Q: What does LDA give for the (010) surface of AgScSe2 [#19] (9.8 Å film)?
A: The calculated VBM–CBM gap is 0.96 eV.